Calculated properties

* rhombohedral Ti₃CoS₆ (space group R3̄, No. 148), neutral antisite Co on the S sublattice (CoS), periodic cell with 30 atoms: DFT-PBEsol N(E) within ~0.4 eV of E_F 0.553 states/eV per atom, spin polarization around the Fermi energy -9.68 %, total spin moment m_s of the cell 2.605 μ_B, max. atomic spin moment m_s 1.710 μ_B
* Sc3PdGaSn (space group I4/mmm): hybrid DFT (HSE06) formation energy from the elements -0.74 eV per atom
* tetragonal BaIrPtGa₂(100) surface (space group P4/nmm, No. 129), d_slab = 4.4 Å: r2SCAN+SOC vacuum work function 3.14 eV
* trigonal Hf₆BGe₂ (space group P31m, No. 157), neutral Hf monovacancy (VHf) (11-fold site), periodic cell with 27 atoms: HSE12s N(E) within ~0.4 eV of E_F 0.543 states/eV per atom
* hexagonal ScAg₃Zn₂ (space group P6₃/mmc, No. 194), Hf substitutional on Sc (HfSc), 1 of 6 replaced: PET-MAD-S 1.6 (machine-learned potential) substitution energy 0.76 eV
* monoclinic Bi₂SO₆(001) surface (space group C2/c, No. 15), d_slab = 7.8 Å: hybrid DFT (HSE06) theoretical smallest valence-to-conduction band gap at the same k-point 4.801 eV
* rhombohedral Nb₃C₂(0001) surface (space group R3̄c, No. 167), d_slab = 10.0 Å: hybrid DFT (HSE06) N(E) within ~0.2 eV of E_F 0.472 states/eV per atom
* cubic Ti₆PtAu (space group Pm3̄, No. 200), neutral antisite Ti on the Au sublattice (TiAu), periodic cell with 32 atoms: MS0 N(E) within ~0.4 eV of E_F 1.206 states/eV per atom